First-principles data

NiTe (nickel(II) telluride) [R3m, no. 160], 2D form, number of layers: 1 by rVV10 => computed band-gap energy 0.00 eV
(010)-oriented BaTeI surface [Immm, no. 71], 9.7 Å thick film by HSE12 => computed band-gap energy 2.27 eV
(10$\bar{1}$0)-oriented Zn$_6$CuHf$_2$ surface [P$\bar{3}$m1, no. 164], 9.2 Å thick film by HSE06 => computed band-gap energy 0.00 eV
In$_2$SiS$_3$ [P$\bar{1}$, no. 2], 2D form, number of layers: 1 by rVV10 => computed band-gap energy 2.25 eV